First-principles data

Within r²SCAN + transition-state theory with r²SCAN vibrations, an extra Al atom adsorbed on the terminating Al/Hf layer of CrB-type HfAl(001) (ideal bulk-truncated surface) (remark: this method missed its lab check on pure metals' adatoms; uses lower magnetic states in which it wasn't relaxed; this ideal face wouldn't be stable in equilibrium) is found to have a log₁₀(D∥ / cm² s⁻¹) of the defect at 300 °C, parallel to [100] of -6.7.
Within harmonic transition-state theory on rev-vdW-DF2, the decomposition of chemisorbed or physisorbed CH2CHC to surface-bound CHCHC and H on Al/Sc-terminated Al3Sc(111) (remark: this method missed its lab check on barriers) is found to have a log10 of the forward rate constant in s⁻¹ at 200 °C of 8.2, a log10 of the forward rate constant in s⁻¹ at 300 °C of 9.0, a log10 of the forward rate constant in s⁻¹ at 400 °C of 9.5 and a log10(k_rev/s⁻¹) at 300 °C, per site at unit coverages of 6.6.
Within PBEsol at r²SCAN's lattice, the F_O–H_i pair in sinoite (Si2N2O) (q = -2, point group C1) (remark: the structure may be metastable in r2SCAN) is found to have a H–Si bond length at the defect of 1.592 Å and a F–Si bond length at the defect of 1.759 Å.
Within r²SCAN+rVV10, GaN (wurtzite), In content 8.33% of cation sites ((0001)-oriented film at +2% biaxial strain, single Ga44In4N48 special quasirandom structure) (remark: not checked against measurements) is found to have an electromechanical coupling coefficient k_t² of 3.4 %.
Within harmonic transition-state theory on RPBE//rev-vdW-DF2, the reaction of adsorbed Al(N(CH3)2)3 with adsorbed IrCl(CO)3 to give adsorbed Al(N(CH3)2)3Cl and Ir(CO)3 on the Al/Ir-terminated (110) surface of IrAl (remark: a much lower path may exist) is found to have a log10(kf/s⁻¹) at 200 °C, per site at unit coverages of -6.8, a log10(kf/s⁻¹) at 300 °C, per site at unit coverages of -3.6, a log10(kf/s⁻¹) at 400 °C, per site at unit coverages of -1.4 and a log10(k_rev/s⁻¹) at 300 °C, per site at unit coverages of -4.3.
Within RPBE-D3//r²SCAN+rVV10, atomic Cl adsorbed on Si0.5Ge0.5(100), with OH on each dimer's Si and H on its Ge, on alternate sides of the row (0.82/nm² coverage) (remark: not checked against measurements; one random arrangement of the alloy; a bond of the surface opens) is found to have a ΔE_ads (negative means binding) of -2.22 eV and an adsorption energy using one-half the total energy of free Cl2 as the zero of -0.92 eV.
Within HSE06 band edges on the r²SCAN+rVV10 line-up, an orthorhombic (Pca2_1) Hf0.5Zr0.5O2(001) ferroelectric capacitor with W(110) electrodes at zero bias (8 cation planes thick, ordered alloy, bcc W strained to fit the film, abrupt single-domain model, polarization counted from cubic fluorite, with Ta in place of all the outermost cations and 1/2 O added for each outermost cation at its top interface, polarized away from the top interface) (remark: this method missed its lab check) is found to have a Φn (P pointing away from the interface) of 2.39 eV, an electron Schottky barrier height with polarization pointing toward the interface of 2.41 eV, a p-type Schottky barrier with polarisation pointing away from the interface of 3.42 eV and a hole injection barrier at the electrode to which the polarization points of 3.40 eV.
Within hybrid DFT (HSE06), ZrO2 in the tetragonal P42/nmc phase with 12.5% gallium and 12.5% tantalum substitution on the cation sublattice (fully relaxed, single Zr24Ga4Ta4O64 SQS) (remark: not checked against measurements; the tetragonal cell is distorted, and is tetragonal only on average) is found to have a direction-averaged optical permittivity of 4.62.
The reaction HfCp(NMe2)3 → C11H22HfN3* + H* (by C-H scission; HfCp(NMe2)3 = (cyclopentadienyl)tris(dimethylamido)hafnium) at a full inhibitor layer of butylamine (bound by BuNH2 → C4H10N* + ½ H2; 2.5 per nm²), less one molecule per cell, on clean (0001) surface of ruthenium (cell footprint 1.57 nm²) was studied in optB88-vdW//r²SCAN+rVV10 (remark: not checked against measurements; an unconfirmed saddle), where its TS energy relative to separated reactants equals -1.14 eV, its reaction barrier from the adsorbed state equals 0.68 eV and its change in transition-state energy on inhibition, inhibited minus uninhibited, most favourable site on each surface equals 1.04 eV.
tetragonal Hf0.5Zr0.5O2 (P42/nmc) (fully relaxed, single Hf16Zr16O64 SQS) was studied in DFT (r2SCAN) (remark: not checked against measurements), where its direction-averaged optical permittivity equals 4.91.
Within RPBE//r²SCAN+rVV10, the reaction H* → H(g) (desorption of a radical) at a surface As adatom on otherwise clean GaAs(111)B-2×2 (an adjacent As free of adsorbates, cell area 1.66 nm²) (remark: not checked against measurements; the surface rearranged as it relaxed) is found to have a desorption energy (E_des) of 1.16 eV.
the gas-phase dissociative ionization e⁻ + TeH(OMe) → Te(OMe)⁺ + H + 2 e⁻ was studied in CCSD(T)//ωB97X-D3(BJ) (remark: not checked against measurements), where its 0 K thermochemical limit for the reaction equals 10.93 eV.
The etch step (*N)SiF3 + H2O(g) → *NH + SiF3(OH)(g) (H2O breaking the last Si-N back bond; once the site has reacted with 2 HF; the site also has a dative bond) on β-Si3N4(0001) with surface densities of 6.0 NH2/nm² and 6.0 NH/nm² (simulation cell with a 1.50 nm² cross-section parallel to the surface) was studied in r²SCAN+rVV10 (remark: the reference surface relaxed to a lower form), where its Bader charge on the reacting Si atom in the transition state equals 3.33 e, its Bader charge on the reacting N atom in the transition state equals -2.27 e, its Bader charge on the reacting O atom in the transition state equals -1.29 e and its Bader charge on the reacting H atom in the transition state equals 0.60 e.
Within hybrid DFT (HSE06), interstitial H near the interface of amorphous HfO2 on amorphous InGaZnO4 (5.8 Å into the amorphous InGaZnO4 from interface 2, bonded to 1 O at charge +1, bonded to 1 O at charge -1) (remark: one site in one model) is found to have a total spin magnetic moment (q = +1) of 0.00 μB, a distance from the H atom to its nearest bonded neighbor, O, in the +1 charge state of 0.974 Å and an atomic charge of H in the intrinsic atomic orbital basis, charge state +1 of 0.37 e.
Within DFT (r2SCAN), an O atom (bonded to 3 In and 1 Zn; 2.68 Å from the defect) at an O vacancy (charge 0; the missing O was bonded to 1 In and 2 Zn; nearest metals In at 1.2 Å, Zn at 2.3 Å, Zn at 2.4 Å, In at 3.0 Å and Zn at 3.1 Å) in amorphous In-Ga-Zn-O (In:Ga:Zn = 2:1:3) (remark: such values missed their lab check; a learned potential made the glass; includes a lasting rearrangement of the glass) is found to have a C_Q(¹⁷O) of 3.12 MHz and a quadrupolar asymmetry parameter ηQ of 0.48.
Within r²SCAN+rVV10//rev-vdW-DF2, the reaction Ti(N(CH3)2)2* → Ti(N(CH3)2)* + N(CH3)2* on Si/Ti-terminated C54-TiSi2(131) (axes a < b < c) (remark: this method puts whole depositions too far uphill) is found to have a reaction energy E_rxn, non-interacting separate adsorbates of 1.24 eV.
wurtzite ZnO with Be on 25% of the cation sites ((0001) film at -1% biaxial strain, one quasi-random Zn36Be12O48 cell, single domain) was studied in DFT (r2SCAN) (remark: not checked against measurements), where its piezoelectric stress constant e33 equals 0.65 C/m², its piezoelectric stress constant e31 equals -0.69 C/m², its piezoelectric stress constant e15 equals -0.47 C/m² and its thin-film piezoelectric stress constant e31,f (clamped) equals -0.98 C/m².
Within PBE0-D3(BJ)/SMD//B3LYP-D4, the aqueous oxidation of the In-P bond of InCl2(H2O)-PH2 (a cluster model of InP) by H2O2 (3 further explicit waters, etchant at 1 mol/L, multistep oxidation) (remark: this method missed its lab check; includes the metal's uptake of water; the metal may hold too few waters) is found to have a ΔG of the reactant complex vs. separated reactants (25 °C) of 8.0 kJ/mol, a Gibbs free energy of the first transition state (H transfer) relative to the separated reactants at 25 °C of 76.2 kJ/mol, a Gibbs energy of the first intermediate relative to the separated reactants (with the bond whole and no new group other than water on the metal, 25 °C) of 43.3 kJ/mol, a ΔG_TS2 (In-O bond forming + H transfer, T = 25 °C, relative to the free reactants) of 86.2 kJ/mol, a free energy of intermediate 2, with the bond unbroken and a new non-aqua ligand on the metal centre, relative to the isolated reactants at 25 °C of 38.4 kJ/mol and a Gibbs energy of the third transition state relative to the separated reactants (P-O forms, In-P breaks and O-O breaks, 25 °C) of 104.7 kJ/mol.
Within r²SCAN+rVV10, the etch step *AlF3 + *O + HF(g) + H2O(g) → *AlF3-F + *O-H + H2O(g) (HF splitting its H-F bond over AlF3 and O, with H2O as the proton's relay) on fluorinated α-Al2O3(0001), with 15.3 bridging F per nm² (computational cell spanning 1.37 nm² in the surface plane) (remark: not checked against measurements; a surface atom is also pulled from its site) is found to have an energy of the separated products relative to the separated reactants of 0.32 eV, an E(adsorbed products) − E(separated reactants) of -0.65 eV and a desorption energy of the gas-phase product of 0.97 eV.
Within RPBE on rescaled r²SCAN geometries, a freestanding 0.69-nm-thick (11-20)-oriented thin film of Os (#194) (at 300 K, for charge transport in the [1-100] direction in a slab of 5 atomic planes) (remark: not checked against measurements) is found to have a ballistic electrical conductance per unit transverse length of 8.54 G₀/nm, a ballistic conductance per unit cross-sectional area of 0.958 ×10¹⁵ S/m², a ballistic conductance per area normalized to the bulk value of 0.857 and a fraction of bulk conductivity at the same constant scattering time of 0.337.
perovskite BaTiO3 with 1 Ca for Ti and 1 O vacancy in 8 formula units (lowest arrangement found, stress-free, space group P1, pseudocubic axes a ≤ b ≤ c, single domain at 0 K and fixed strain) was studied in r²SCAN+rVV10 with PBEsol's Born charges and ε∞ (remark: this method missed its lab check; a lower form of the perovskite cell exists; functionals give different space groups; the cell is polar, so this may be a frozen ferroelectric's response), where its mean static relative permittivity equals 93.2, its static relative permittivity along the a axis equals 235, its total (electronic + ionic) dielectric constant along b equals 23.4 and its c-axis static κ equals 20.8.
S on O's site in InGaZnO4 (P2/m) (with its cations ordered, on the O site with 1 Ga + 3 In neighbours at a mean 2.15 Å, net spin 1 μB at charge +5 and 0 μB at charge +4, in a metastable form at charge +4) was studied in HISS (remark: it has rearranged away from the named sites; one charge is never the lowest (negative U); an unsure charge correction; such values missed their lab check), where its lattice relaxation energy in charge state +5, starting from the relaxed structure of charge state +4 equals 1.26 eV, its Huang–Rhys S of the final charge state +5 after a vertical transition at the geometry of charge state +4 equals 34, its accepting-mode phonon energy ħΩ for charge state +5, along the +5/+4 configuration coordinate equals 33 meV, its lattice relaxation energy in charge state +4, starting from the relaxed structure of charge state +5 equals 1.86 eV, its Huang–Rhys S of the final charge state +4 after a vertical transition at the geometry of charge state +5 equals 44 and its accepting-mode phonon energy ħΩ for charge state +4, along the +5/+4 configuration coordinate equals 40 meV.
the gas-phase reaction SbH2Br → SbH + HBr was studied in transition-state theory on r²SCAN-D4//PBE0-D3(BJ) (remark: not checked against measurements; the products need a change of spin), where its log10 k∞ (s⁻¹) at 200 °C equals -7.4, its log10 k∞ (s⁻¹) at 300 °C equals -3.7 and its log10 k∞ (s⁻¹) at 400 °C equals -1.1.
Within HISS, Sb_Si in alpha-quartz SiO2 (total magnetization (μB): 1 for q = 0, 0 for q = -1, metastable minimum for q = 0) (remark: such values missed their lab check) is found to have an emission bandwidth at 0 K for electron capture by a center of charge 0 of 0.64 eV and an emission FWHM at 0 K for hole capture in charge state -1 of 0.61 eV.